Calculated properties

RhPb [P63/mmc]
functional: GGA-PBEsol
remark: without LO-TO splitting
maximum zone-center phonon frequency (no LO-TO splitting): 160 cm^-1

Sr$_2$TiNbO$_6$ [P4/mmm]
functional: rSCAN
average volume per atom: 13 Å3/atom